Computed values

TPSS run on GeSb2Te4 [R3m, #160], neutral antimony-on-germanium antisite defect (SbGe), 28-atom supercell, elemental reference states (remark: doubtful: it includes the strain energy of another functional's geometry) finished: defect formation enthalpy ΔHf = 0.5 eV